Relaxed structures from a DFT study of interstitial O in InAlP2 (P-4m2)

They can include metastable forms and reference structures, such as a clean host or a free molecule. Learned potentials proposed many of the starting structures, and made any amorphous part.

A periodic cell (Al12In12OP24), relaxed in HSE06 with forces of up to 0.41 eV/Å left:
49
Lattice="-4.0164 -8.0328 -5.6938 4.0164 -8.0328 5.6938 -8.0328 4.0164 5.6938" pbc="T T T"
Al -2 -10.059 -2.816
Al -6.015 -6.055 -2.839
Al -2 -6.034 -2.821
P -1.958 -12.08 -1.537
P -6.022 -8.062 -1.544
P -2.009 -8.046 -1.524
P -6.021 -4.051 -1.526
P -1.995 -4.035 -1.514
In -8.008 -8.062 0.021
In -4.027 -8.089 0.012
In -4.011 -4.06 0.018
In -12.026 -4.013 0.014
In -8.024 -4.032 0.018
In 0.006 -4.02 0.044
In -0.023 -8.02 0.052
In -0.089 -11.93 0.178
P -3.997 -10.134 1.504
P 0.015 -14.052 1.563
P -4.024 -6.075 1.558
P -8.036 -6.046 1.561
P 0.001 -6.022 1.597
P -4.021 -2.054 1.565
P -8.034 -2.022 1.566
P 0.008 -2.003 1.576
P -0.05 -9.945 1.698
Al -6.02 -10.376 2.722
Al -6.036 -5.958 2.844
Al -2.073 -10.05 2.923
Al 2.008 -10.04 2.921
Al -2.022 -6.057 2.873
Al -6.027 -2.048 2.869
Al -2.007 -2.039 2.858
O -6.018 -9.159 3.919
P -6.001 -12.234 4.182
P -2.063 -8.041 4.207
P 2.009 -8.036 4.195
P -6.051 -4.021 4.188
P -2.009 -4.049 4.152
P -6.018 -0.086 4.194
P -6.036 -7.662 4.495
In -0.013 -8.08 5.711
In -4.019 -4.057 5.684
In 0.03 -4.1 5.659
In -3.96 -7.93 5.879
P -4.028 -2.067 7.211
P 0.009 -6.076 7.251
P -3.985 -5.944 7.379
Al -1.964 -6.141 8.599
Al -5.998 -2.04 8.561

A periodic cell (Al12In12OP24, charge -2), relaxed in HSE06 with forces of up to 0.24 eV/Å left:
49
Lattice="-4.0164 -8.0328 -5.6938 4.0164 -8.0328 5.6938 -8.0328 4.0164 5.6938" pbc="T T T"
Al -6.047 -6.052 -2.851
Al -2.024 -10.046 -2.827
Al -2.027 -6.017 -2.816
P -2.026 -12.075 -1.554
P -6.119 -8.037 -1.55
P -2.006 -8.024 -1.535
P -5.992 -4.122 -1.522
P -2.033 -3.999 -1.525
In -4.065 -7.993 -0.071
In -8.067 -3.929 -0.076
In -4.029 -4.045 0.036
In -0.01 -4.021 0.009
In -0.046 -0.017 0.011
In -0.081 -11.943 0.101
In -8.054 -8.073 0.129
In -0.035 -8.104 0.099
P -4.064 -10.041 1.331
P -0.018 -14.056 1.542
P -8.074 -5.969 1.55
P -4.07 -6.052 1.578
P -0.011 -6.018 1.562
P -8.062 -2.007 1.621
P -4.076 -2.007 1.56
P -0.044 -2.017 1.581
P -0.201 -10.025 1.732
Al 1.924 -10.036 2.822
Al -2.035 -5.984 2.847
Al -6.104 -5.981 2.888
Al -6.075 -2.024 2.909
Al -2.067 -2.011 2.864
Al -5.595 -10.038 3.162
Al -2.527 -10.025 3.156
P 1.97 -8.034 4.15
P -6.111 -12.18 4.166
O -4.062 -10.026 4.16
P -6.167 -7.921 4.197
P -1.996 -7.902 4.181
P -6.055 -4.005 4.222
P -2.117 -4.006 4.153
P -6.013 -0.025 4.193
In -4.078 -8.119 5.612
In -0.055 -4.056 5.614
In -0.019 -8.007 5.715
In -4.061 -3.995 5.821
P -4.081 -6.088 7.25
P -0.044 -6 7.259
P -3.893 -2.019 7.383
Al -2.084 -6.086 8.547
Al -5.98 -2.017 8.511

A periodic cell (Al12In12OP24, charge -1, net moment 1 μB), relaxed in HSE06:
49
Lattice="-4.0164 -8.0328 -5.6938 4.0164 -8.0328 5.6938 -8.0328 4.0164 5.6938" pbc="T T T"
Al -2.05 -10.043 -2.798
Al -6.053 -6.029 -2.809
Al -2.013 -6.014 -2.837
P -2.027 -12.07 -1.529
P -6.106 -8.03 -1.53
P -2.01 -8.01 -1.532
P -6.003 -4.079 -1.484
P -2.029 -4.018 -1.511
In -4.059 -7.924 -0.059
In -8.065 -4.028 -0.019
In -0.02 -4.023 0.038
In -0.051 -0.013 0.05
In -0.077 -11.986 0.107
In -8.061 -8.061 0.106
In -0.045 -8.073 0.096
In -4.023 -4.036 0.058
P -4.056 -10.039 1.282
P -8.06 -2.004 1.539
P -0.032 -14.059 1.582
P -8.08 -6.006 1.596
P -4.058 -6.035 1.614
P -0.01 -6.02 1.594
P -4.057 -2.018 1.596
P -0.047 -2.018 1.6
P -0.164 -10.029 1.701
Al 1.921 -10.037 2.88
Al -6.09 -6.004 2.916
Al -2.028 -6.019 2.884
Al -6.084 -2.021 2.887
Al -2.052 -2.014 2.895
Al -5.796 -10.04 3.028
Al -2.326 -10.031 3.031
O -4.063 -10.037 3.529
P -6.106 -12.128 4.207
P -6.139 -7.965 4.227
P -2.002 -7.957 4.22
P 1.964 -8.034 4.193
P -6.069 -4.004 4.219
P -2.104 -4.023 4.168
P -6.038 -0.028 4.199
In -0.057 -4.123 5.634
In -4.067 -8.012 5.676
In -0.024 -8.025 5.76
In -4.06 -3.997 5.798
P -4.085 -6.044 7.297
P -0.046 -6.015 7.301
P -3.935 -2.013 7.362
Al -2.077 -6.058 8.594
Al -5.996 -2.023 8.558

A periodic cell (Al12In12OP24, charge +2), relaxed in HSE06 with forces of up to 0.59 eV/Å left:
49
Lattice="-4.0164 -8.0328 -5.6938 4.0164 -8.0328 5.6938 -8.0328 4.0164 5.6938" pbc="T T T"
O -3.112 -6.034 -3.681
Al -6.304 -6.017 -2.758
P -2.143 -12.045 -1.643
P -1.978 -8.059 -1.463
P -6.031 -8.026 -1.53
P -6.049 -4.016 -1.521
P -1.983 -3.986 -1.467
In -8.025 -8.028 0.038
In -4.026 -8.012 0.023
In -4.028 -4.024 0.023
In -8.027 -4.004 0.07
P -0.477 -14.085 1.315
P -4.044 -10.038 1.527
P -4.023 -6.019 1.548
P -0.044 -6.023 1.534
P -3.995 -2.007 1.542
P -0.045 -10.172 1.573
P -8.007 -6.024 1.573
P -7.908 -2 1.591
P 0.004 -1.879 1.574
Al -6.039 -10.043 2.819
Al -10.006 -5.954 2.824
Al -2.082 -10.065 2.86
Al -6.001 -6.012 2.854
Al -2.043 -6.026 2.856
Al -5.946 -2.005 2.888
Al -2.034 -1.982 2.857
Al -9.746 -2.004 3.052
P 1.869 -8.051 4.041
P -5.967 -12.044 4.13
P -5.975 -8.048 4.135
P -2.044 -8.047 4.124
P -2.028 -4.003 4.117
P -6.001 -4.028 4.168
P -5.992 0.02 4.172
In -8.093 -7.88 5.395
In -0.069 -8.062 5.69
In -4.003 -8.04 5.737
In -7.984 -4.062 5.708
In -4.005 -4.018 5.703
In -0.069 -3.995 5.692
In -7.987 0.04 5.701
P -4.044 -6.018 7.243
P -0.122 -6.028 7.185
P -4.023 -2.015 7.241
Al -6.032 -6.097 8.507
Al -2.058 -6.039 8.537
Al -6.049 -2.016 8.468
In -4.079 -4.156 11.077

A periodic cell (Al12In12OP24, charge +1, net moment 1 μB), relaxed in HSE06 with forces of up to 0.79 eV/Å left:
49
Lattice="-4.0164 -8.0328 -5.6938 4.0164 -8.0328 5.6938 -8.0328 4.0164 5.6938" pbc="T T T"
Al -1.987 -10.043 -2.814
Al -6.036 -6.069 -2.827
Al -2.007 -6.037 -2.791
P -1.916 -12.074 -1.543
P -6.027 -8.069 -1.539
P -2.003 -8.046 -1.513
P -6.027 -4.059 -1.533
P -1.995 -4.035 -1.504
In -4.03 -8.087 0.004
In -0.017 -8.007 0.05
In -8.032 -4.055 -0.001
In -4.017 -4.054 0.011
In 0.007 -4.022 0.049
In 0.004 -0.02 0.023
In -0.123 -11.978 0.257
P -3.995 -10.128 1.498
P -4.005 -6.072 1.544
P 0.01 -14.091 1.589
P -8.032 -6.053 1.56
P 0.004 -6.021 1.604
P -8.044 -2.075 1.587
P -4.021 -2.055 1.562
P 0.016 -2.015 1.587
P -0.036 -9.944 1.688
Al -6.016 -10.359 2.707
Al -6.013 -5.885 2.787
Al -2.079 -10.073 2.91
Al 2.002 -10.047 2.936
Al -2.018 -6.048 2.87
Al -6.012 -2.035 2.876
Al -2.004 -2.036 2.857
O -6.01 -9.09 3.883
P -1.988 -4.047 4.148
P -6.028 -12.206 4.172
P -2.095 -8.053 4.188
P 1.994 -8.04 4.198
P -6.043 -4.001 4.193
P -6.025 -0.072 4.19
P -6.05 -7.612 4.457
In -0.027 -8.081 5.719
In 0.048 -4.099 5.659
In -3.999 -4.046 5.674
In -3.997 -0.035 5.71
In -3.905 -7.998 5.949
P -0.002 -6.072 7.245
P -4.027 -2.065 7.218
P -4.014 -5.953 7.351
Al -1.973 -6.132 8.592
Al -5.998 -2.049 8.562

A periodic cell (Al12In12OP24), relaxed in DD-RSH-CAM with forces of up to 0.24 eV/Å left:
49
Lattice="-4.0164 -8.0328 -5.6938 4.0164 -8.0328 5.6938 -8.0328 4.0164 5.6938" pbc="T T T"
Al -1.999 -10.06 -2.819
Al -6.013 -6.054 -2.837
Al -2.002 -6.038 -2.818
P -1.963 -12.081 -1.544
P -6.026 -8.06 -1.544
P -2.006 -8.051 -1.525
P -6.022 -4.05 -1.531
P -1.997 -4.034 -1.523
In -8.015 -8.061 0.021
In -4.027 -8.084 0.012
In -4.012 -4.057 0.016
In -12.025 -4.013 0.019
In -8.023 -4.03 0.02
In 0.003 -4.019 0.043
In -0.021 -8.02 0.051
In -0.086 -11.932 0.169
P -3.996 -10.131 1.51
P 0.016 -14.049 1.568
P -4.022 -6.071 1.563
P -8.035 -6.046 1.564
P 0.002 -6.02 1.601
P -4.023 -2.054 1.573
P -8.035 -2.021 1.574
P 0.005 -2.006 1.583
P -0.05 -9.95 1.699
Al -6.019 -10.366 2.73
Al -6.035 -5.964 2.845
Al -2.071 -10.048 2.923
Al 2.006 -10.037 2.92
Al -2.021 -6.058 2.873
Al -6.03 -2.05 2.872
Al -2.01 -2.035 2.861
O -6.015 -9.158 3.907
P -2.009 -4.048 4.144
P -6 -12.23 4.18
P -2.062 -8.04 4.205
P 2.012 -8.034 4.195
P -6.046 -4.026 4.186
P -6.022 -0.084 4.188
P -6.032 -7.684 4.477
In -0.013 -8.08 5.713
In -4.015 -4.058 5.685
In 0.026 -4.099 5.661
In -3.961 -7.931 5.876
P -4.025 -2.066 7.217
P 0.012 -6.076 7.259
P -3.988 -5.945 7.383
Al -1.967 -6.138 8.597
Al -5.998 -2.043 8.56

A periodic cell (Al12In12OP24, charge -2), relaxed in DD-RSH-CAM with forces of up to 0.29 eV/Å left:
49
Lattice="-4.0164 -8.0328 -5.6938 4.0164 -8.0328 5.6938 -8.0328 4.0164 5.6938" pbc="T T T"
Al -6.051 -6.05 -2.852
Al -2.024 -10.041 -2.834
Al -2.023 -6.02 -2.818
P -2.028 -12.064 -1.557
P -6.115 -8.034 -1.557
P -2.013 -8.025 -1.538
P -5.991 -4.119 -1.528
P -2.033 -4.006 -1.528
In -4.067 -7.99 -0.068
In -8.069 -3.921 -0.084
In -4.03 -4.037 0.036
In -0.01 -4.018 0.006
In -0.047 -0.018 0.009
In -0.084 -11.949 0.107
In -8.048 -8.076 0.131
In -0.041 -8.101 0.1
P -4.063 -10.043 1.334
P -8.073 -5.962 1.547
P -0.018 -14.065 1.553
P -4.066 -6.046 1.58
P -0.002 -6.012 1.569
P -8.058 -2.007 1.622
P -4.078 -2.005 1.569
P -0.048 -2.015 1.586
P -0.208 -10.025 1.739
Al 1.917 -10.043 2.823
Al -2.03 -5.988 2.842
Al -6.102 -5.98 2.882
Al -6.074 -2.024 2.915
Al -2.068 -2.01 2.866
Al -5.581 -10.037 3.173
Al -2.545 -10.025 3.167
P 1.971 -8.036 4.142
P -2.114 -4.01 4.141
P -6.113 -12.178 4.156
O -4.064 -10.026 4.165
P -6.17 -7.921 4.192
P -1.994 -7.905 4.174
P -6.052 -4.009 4.222
P -6.007 -0.023 4.19
In -4.077 -8.126 5.605
In -0.057 -4.061 5.613
In -0.018 -8.01 5.714
In -4.051 -3.994 5.821
P -4.09 -6.095 7.251
P -0.048 -6.004 7.263
P -3.887 -2.02 7.399
Al -2.091 -6.087 8.543
Al -5.974 -2.012 8.52

A periodic cell (Al12In12OP24, charge -1, net moment 1 μB), relaxed in DD-RSH-CAM with forces of up to 0.23 eV/Å left:
49
Lattice="-4.0164 -8.0328 -5.6938 4.0164 -8.0328 5.6938 -8.0328 4.0164 5.6938" pbc="T T T"
Al -2.045 -10.039 -2.807
Al -6.05 -6.032 -2.816
Al -2.008 -6.018 -2.844
P -2.029 -12.06 -1.531
P -6.103 -8.029 -1.534
P -2.014 -8.011 -1.535
P -6.003 -4.082 -1.493
P -2.027 -4.023 -1.518
In -4.059 -7.922 -0.055
In -8.069 -4.025 -0.031
In -0.018 -4.022 0.031
In -0.055 -0.016 0.045
In -0.083 -11.98 0.112
In -8.059 -8.073 0.107
In -0.051 -8.076 0.096
In -4.021 -4.035 0.054
P -4.058 -10.039 1.302
P -8.053 -2.003 1.535
P -0.026 -14.063 1.581
P -8.075 -6.006 1.589
P -4.058 -6.031 1.619
P -0.007 -6.018 1.593
P -4.06 -2.016 1.595
P -0.048 -2.02 1.604
P -0.174 -10.026 1.715
Al 1.918 -10.041 2.875
Al -6.09 -6.001 2.916
Al -2.025 -6.014 2.879
Al -6.083 -2.024 2.888
Al -2.054 -2.013 2.892
Al -5.775 -10.04 3.041
Al -2.35 -10.031 3.043
O -4.064 -10.039 3.595
P -6.111 -12.13 4.196
P -6.145 -7.964 4.222
P -2.002 -7.954 4.211
P 1.966 -8.034 4.18
P -6.07 -4.004 4.222
P -2.097 -4.021 4.165
P -6.032 -0.029 4.193
In -0.056 -4.126 5.64
In -4.07 -8.012 5.665
In -0.023 -8.026 5.752
In -4.057 -3.988 5.797
P -4.089 -6.044 7.292
P -0.048 -6.023 7.307
P -3.927 -2.017 7.382
Al -2.083 -6.061 8.588
Al -5.996 -2.015 8.559

A periodic cell (Al12In12OP24, charge +2), relaxed in DD-RSH-CAM with forces of up to 0.52 eV/Å left:
49
Lattice="-4.0164 -8.0328 -5.6938 4.0164 -8.0328 5.6938 -8.0328 4.0164 5.6938" pbc="T T T"
O -3.111 -6.034 -3.683
Al -6.298 -6.016 -2.76
P -2.149 -12.044 -1.653
P -1.979 -8.057 -1.468
P -6.029 -8.026 -1.535
P -6.048 -4.016 -1.524
P -1.985 -3.989 -1.473
In -8.025 -8.028 0.037
In -4.027 -8.012 0.023
In -4.029 -4.024 0.024
In -8.028 -4.004 0.07
P -0.465 -14.084 1.33
P -4.044 -10.039 1.533
P -0.045 -6.024 1.54
P -3.997 -2.008 1.549
P -0.046 -10.18 1.581
P -8.005 -6.025 1.58
P -4.022 -6.019 1.554
P -7.911 -2 1.599
P 0.005 -1.873 1.583
Al -6.039 -10.044 2.82
Al -10.004 -5.952 2.823
Al -2.084 -10.066 2.861
Al -5.999 -6.011 2.855
Al -2.043 -6.026 2.857
Al -5.949 -2.004 2.889
Al -2.035 -1.981 2.857
Al -9.761 -2.004 3.042
P 1.863 -8.052 4.031
P -5.963 -12.044 4.124
P -5.973 -8.048 4.129
P -2.043 -8.047 4.12
P -2.026 -4.002 4.113
P -6 -4.027 4.164
P -5.991 0.022 4.166
In -8.096 -7.89 5.392
In -0.069 -8.062 5.689
In -4.004 -8.041 5.736
In -7.985 -4.066 5.707
In -4.005 -4.017 5.702
In -0.068 -3.995 5.693
In -7.988 0.043 5.699
P -4.043 -6.018 7.249
P -0.117 -6.029 7.191
P -4.022 -2.014 7.248
Al -6.031 -6.099 8.506
Al -2.055 -6.038 8.536
Al -6.049 -2.016 8.466
In -4.081 -4.147 11.073

A periodic cell (Al12In12OP24, charge +1, net moment 1 μB), relaxed in DD-RSH-CAM with forces of up to 0.38 eV/Å left:
49
Lattice="-4.0164 -8.0328 -5.6938 4.0164 -8.0328 5.6938 -8.0328 4.0164 5.6938" pbc="T T T"
Al -6.033 -6.071 -2.827
Al -2.005 -6.051 -2.786
P -1.914 -12.076 -1.546
P -6.03 -8.069 -1.542
P -2.002 -8.058 -1.508
P -6.025 -4.06 -1.54
P -1.991 -4.039 -1.519
In -4.033 -8.081 0.007
In -0.013 -8.013 0.05
In -8.033 -4.054 -0.007
In -4.012 -4.046 0.003
In 0.004 -0.027 0.023
In 0.004 -4.029 0.05
In -0.127 -11.986 0.266
P -3.994 -10.124 1.505
P -4.005 -6.06 1.545
P 0.016 -14.098 1.599
P -8.031 -6.053 1.555
P 0.008 -6.027 1.615
P -8.046 -2.079 1.596
P -4.024 -2.055 1.57
P 0.02 -2.022 1.593
P -0.039 -9.947 1.697
Al -6.015 -10.345 2.712
Al -6.014 -5.879 2.779
Al -2.08 -10.067 2.916
Al 1.998 -10.046 2.936
Al -10.015 -6.031 2.878
Al -2.02 -6.042 2.869
Al -6.015 -2.031 2.878
Al -2.004 -2.033 2.854
O -6.006 -9.075 3.867
P -1.987 -4.043 4.141
P -6.028 -12.198 4.169
P -2.103 -8.045 4.185
P 1.992 -8.042 4.2
P -6.036 -4 4.19
P -6.03 -0.062 4.183
P -6.055 -7.625 4.428
In -0.032 -8.08 5.719
In -3.995 -4.05 5.674
In 0.045 -4.095 5.66
In -4.004 -0.039 5.707
In -3.9 -8.002 5.96
P -4.026 -2.068 7.222
P 0.002 -6.071 7.251
P -4.021 -5.954 7.358
Al -1.975 -6.121 8.586
Al -5.993 -2.053 8.566
